First-principles data

compound	symmetry	system	functional	remark	surface energy per unit area [J m⁻²]
orthorhombic MoNiSi (100) surface	No. 62	film 8.9 angstroms in thickness	SOGGA	doubtful: it includes the strain energy of another functional's geometry	3.4
LaYIrGa	Amm2	(010) surface, 8.3 Å film	BEEF-vdW	doubtful: it includes the strain energy of another functional's geometry	1.0
monoclinic MgZnGa (001) surface	No. 12	film 14.8 angstroms in thickness	HSE06	doubtful: it includes the strain energy of another functional's geometry	0.7
cubic CsNa2Bi (110) surface	No. 225	film 11.5 angstroms in thickness	WC	doubtful: it includes the strain energy of another functional's geometry	0.2
orthorhombic NbMoSi (001) surface	No. 62	film 4.0 angstroms in thickness	HSE12s	doubtful: it includes the strain energy of another functional's geometry	2.8
monoclinic Hf3ZnGa3 (001) surface	No. 12	film 12.3 angstroms in thickness	HSE06	doubtful: it includes the strain energy of another functional's geometry	2.0
monoclinic Cs2TiF4Cl2 (010) surface	No. 12	film 13.7 angstroms in thickness	LDA	doubtful: it includes the strain energy of another functional's geometry	0.2
hexagonal BaGa5 (11-20) surface	No. 191	film 9.1 angstroms in thickness	HSE06	doubtful: it includes the strain energy of another functional's geometry	0.6